DD-RSH-CAM with spin-orbit coupling predicts that BaZnOS (barium zinc oxysulfide) (Cmcm) has an offset of the lowest direct gap above the band gap calculated with DD-RSH-CAM of 0.38 eV.

DFT-HSE06 gives Rb2RaF4 (Pbam) a calculated E_gap of 7.31 eV.

r2SCAN+U+rVV10 gives NaMnSnO4 (Pnma) a magnetic moment of 0.00 μB per atom.

r2SCAN+rVV10 predicts that Al(OH)3 (ATH) (P1) has a magnetic moment of 0.00 μB per atom.

r2SCAN+rVV10 predicts that Pb2OI2 (Ibam) has a calculated direct band gap of 2.52 eV.

r2SCAN+rVV10 gives SrLa2Se4 (I-42d) a volume per atom of 27.1 A^3/atom.

DFT-r2SCAN predicts that MgPt4Zn3 (P4/mmm) has a magnetic moment of 0.00 μB per atom.

DFT-r2SCAN gives (NH4)2NaFeF6 (Fm-3m) a largest atom-resolved magnetic moment of 4.01 μB, a μ_0M of 0.00 T and a ferromagnetic stabilization energy relative to the lowest competing magnetic order of -1 meV per magnetic atom.